Simulation summary

We ran r²SCAN+rVV10 on Rb3Ni6S8 in Amm2, no. 38 and found that its theoretical density is 3.74 g/cm³, its decomposition energy (negative if stable) is 39 meV atom⁻¹, its E_coh per atom is 4.09 eV per atom and its DOS(EF) is 0.53 per eV per atom.
When Tl4GeTe4 in P21, no. 4 (without spin polarization) is calculated with r²SCAN+rVV10, the theoretical density is 7.49 g/cm³ and the E_coh per atom is 2.86 eV per atom.